[hybrid DFT (HSE06)] Y2ZnSnO6 [C2/m], at 2.5 GPa: calculated Eg^dir = 4.511 eV, optical transition energy (median) = 10.32 eV
[hybrid DFT (HSE06)] Pb4GeS5 [No. 79]: calculated bandgap = 1.06 eV
[HSE06+D3] C24H16S2 [P21/c]: calculated Eg^dir = 2.638 eV, harmonic mean of the directional hole effective masses = 2.369 m₀
[PET-MAD-S 1.6 (machine-learned potential)] C40 CrSi2 [P6222], +1.5% biaxial strain in the (0001) plane: E_strained − E_unstrained = 6.110 meV per atom, avg. in-plane stress (+ = tension) = 5.501 GPa
[DFT-PBEsol] GaBiV2O8 [No. 2]: calculated Eg^dir = 1.835 eV
[HSE06+D3] CS2 [No. 136], at 4.5 GPa: calculated bandgap = 2.83 eV
[DFT (r2SCAN)] L10 MnGa, +1% uniaxial strain along [110] (remark: not the ground state): magnetization M = 0.00 μB per atom
[DFT-PBEsol] Mg2AgAlTe4 [No. 121]: volume = 31.5 Å³ per atom